Σ = 3 (111) boundary in copper with the atom at its spacious site removed and the atom at its crowded site replaced by carbon (3-fold cell) by PET-MAD (a learned potential) -> grain boundary segregation energy per defect 0.0505 eV, grain boundary excess energy 1.26 J m⁻², excess volume per unit area 1.02 Å
S hopping along Si⁴⁺-O-Si⁴⁺ in amorphous SiO2, model E (across 38: Si-O-Si 145°) by r2SCAN (VASP, on a learned potential's structure) -> ΔEf referenced to the same atom in the Si crystal 2.90 eV, activation energy for migration 0.437 eV
a (21-30) grain boundary in Ru, second form by LDA (CP2K, unrelaxed, minimal basis) -> GB resistance-area product (RA) 0.6669 fΩ m²
insertion of Al(CH3) into the H3Sn–OH bond by MP2 (Psi4) -> dissociation energy of the complex back to reactants 57.07 kJ mol⁻¹, insertion barrier height -38.60 kJ mol⁻¹, energy of reaction -284.87 kJ mol⁻¹
Ge diffusion along the Si³⁺-Si³⁺-O path in amorphous SiO2 containing an oxygen vacancy (entry 5, Si-Si distance 2.32 Å, Si-O-Si angle 148°) by r2SCAN (VASP, relaxed, arrangements: 3) -> ΔEf referenced to the same atom in the Si crystal 3.15 eV, final-state energy relative to the initial state of the hop 1.13 eV
a Σ3(111) grain boundary in Mo with O in hole 1 by DFT-r2SCAN -> grain boundary segregation energy per defect -2.49 eV, grain boundary excess energy -0.249 J m⁻², excess volume per unit area 0.465 Å, GB resistance-area product (RA) 0.9167 fΩ m²
substitutional S on Ge site 5 of plane 4, with 1 Ge and 3 Si nearest neighbors, in wide sample 3 of an amorphous Ti0.50(Si,Ge)0.50 contact to Si0.5Ge0.5 by r2SCAN (our DFT code, unrelaxed) -> E_seg relative to the bulk -0.882 eV, change in electron Schottky barrier height -0.460 eV
oxygen on a monolayer of V on V on Fe(110) at +4.3% strain by PET-MAD (a learned potential) -> E_ads(O) at 1/4 ML -6.40 eV, differential O chemisorption energy (1/4 → 1/2 ML) -5.24 eV, O adsorption energy (θ = 1/2 → 1 ML) -3.96 eV, O–surface stretching frequency at 1/4 ML 559 cm-1
a Σ9(221) grain boundary in Co with N in hole 1 by PET-OMATPES (a learned potential) -> grain boundary segregation energy per defect -0.546 eV, excess volume per unit area 0.422 Å
Si hopping along Si⁰-Si³⁺-O at a Si(001)/SiO2 interface, model B (entry 4: Si-Si 2.36 Å, Si-O-Si 134°) by PET-MAD (a learned potential) -> ΔEf referenced to the same atom in the Si crystal 3.95 eV, activation energy for migration 0.616 eV
(11-24) GB in Ru with S and B interstitials at sites 1 and 2 respectively by PET-MAD (a learned potential) -> grain boundary segregation energy per defect -2.10 eV, grain boundary excess energy -0.384 J m⁻², excess volume per unit area 0.648 Å
oxidative addition of the H3Si–Br bond to Al(CH3) by CCSD(T) at the basis limit -> dissociation energy of the complex back to reactants 10.45 kJ mol⁻¹, insertion barrier height 28.01 kJ mol⁻¹, energy of reaction -193.05 kJ mol⁻¹